Calculated properties

Within GGA-PBEsol, a Cl-for-O substitution in BiScBa₂O₆ in R3̄, #148 (on 1 of 18 sublattice sites) is found to have a total spin moment m_s of the cell of 0.939 Bohr magnetons and a highest spin magnetic moment among all atomic sites of 0.144 Bohr magnetons.

Within r²SCAN, a neutral Sb antisite on the Fe site in FeCa₂SbO₆ in P2₁/c, #14 (supercell size: 40 atoms) (remark: not the ground state) is found to have a total spin moment m_s of the cell of 13 Bohr magnetons and a highest spin magnetic moment among all atomic sites of 3.730 Bohr magnetons.

A neutral Ge vacancy (site 1 of 2) in HfGe2SiO8 in Pm (48-atom cell) was studied in N12 (remark: doubtful: the moment doesn't fit the electron count, so bands are partly filled on this k-mesh), where its total spin moment m_s of the cell equals 3.889 Bohr magnetons and its highest spin magnetic moment among all atomic sites equals 0.619 Bohr magnetons.

Within r²SCAN, a Ti-for-vanadium substitution in β-V₂BaP₄O₁₄ (on 1 of 4 sublattice sites) is found to have a total spin moment m_s of the cell of 7 Bohr magnetons and a highest spin magnetic moment among all atomic sites of 2.034 Bohr magnetons.

Within GGA-PBEsol, the neutral Gd vacancy in GdKTe₂ in R3̄m, #166 (supercell size: 28 atoms) (remark: doubtful) is found to have a total spin moment m_s of the cell of 39.49 Bohr magnetons and a highest spin magnetic moment among all atomic sites of 6.948 Bohr magnetons.

Within PBEsol+SOC, the neutral Ge vacancy in HfGeSiN₄ in I2₁2₁2₁, #24 (supercell size: 28 atoms) (remark: doubtful: the cell, or its vacuum, may be too small for this result) is found to have a total spin moment m_s of the cell of 1.996 Bohr magnetons, a highest spin magnetic moment among all atomic sites of 0.431 Bohr magnetons and a maximum absolute local orbital moment of 0.002 Bohr magnetons.

A Mn-for-Rh substitution in Bi₂Rh₃S₂ in R3̄m, #166 (on 1 of 12 sublattice sites) was studied in r²SCAN (remark: doubtful), where its total spin moment m_s of the cell equals 5.001 Bohr magnetons.

A neutral Ni antisite on the vanadium site in V₂NiF₁₂ in P1̄, #2 (supercell size: 45 atoms) was studied in r2SCAN+rVV10, where its total spin moment m_s of the cell equals 7 Bohr magnetons and its highest spin magnetic moment among all atomic sites equals 1.929 Bohr magnetons.

The neutral Br vacancy in ordered FrCl₀.₂₅Br₀.₇₅ in Pm3̄m, #221 (supercell size: 32 atoms) was studied in r2SCAN+D3(BJ)-ATM, where its total spin moment m_s of the cell equals 1 Bohr magnetons and its highest spin magnetic moment among all atomic sites equals 0.024 Bohr magnetons.

The neutral In vacancy (site 8 of 8) in a sheet of ordered InSe₀.₇₅S₀.₂₅ (supercell size: 32 atoms) was studied in PBEsol+D3 (remark: doubtful: the cells may differ in a second way, such as a distortion that only some of them made, so their differences needn't come from the stated change), where its total spin moment m_s of the cell equals 0.997 Bohr magnetons and its highest spin magnetic moment among all atomic sites equals 0.278 Bohr magnetons.

Within GAM, S substituting for N (site 2 of 5) in CsSrN9 in C2/c (1 in 36) is found to have a total spin moment m_s of the cell of 1 Bohr magnetons and a highest spin magnetic moment among all atomic sites of 0.312 Bohr magnetons.

An As-for-S substitution (site 2 of 2) in InSc₃S₆ in R3, #146 (on 1 of 24 sublattice sites) was studied in DFT-LDA, where its total spin moment m_s of the cell equals 1 Bohr magnetons and its highest spin magnetic moment among all atomic sites equals 0.639 Bohr magnetons.

A Bi-for-Pb substitution in PbFrF₃ in R3c, #161 (on 1 of 6 sublattice sites) was studied in GGA-PBEsol, where its total spin moment m_s of the cell equals 1 Bohr magnetons and its highest spin magnetic moment among all atomic sites equals 0.348 Bohr magnetons.

Within DFT-LDA, the neutral Zn vacancy (site 1 of 2) in ordered Mg₀.₅Zn₀.₅O in C222, #21 (supercell size: 24 atoms) is found to have a total spin moment m_s of the cell of 2 Bohr magnetons and a highest spin magnetic moment among all atomic sites of 0.496 Bohr magnetons.

Within r²SCAN, an Au-for-Al substitution in Al₂ZnO₄ spinel (on 1 of 16 sublattice sites) is found to have a total spin moment m_s of the cell of 2 Bohr magnetons and a highest spin magnetic moment among all atomic sites of 0.891 Bohr magnetons.

A neutral Ge antisite on the Li site (site 2 of 2) in PbLi₂GeCl₆ in R3, #146 (supercell size: 40 atoms) was studied in r2SCAN+rVV10, where its total spin moment m_s of the cell equals 1 Bohr magnetons and its highest spin magnetic moment among all atomic sites equals 0.102 Bohr magnetons.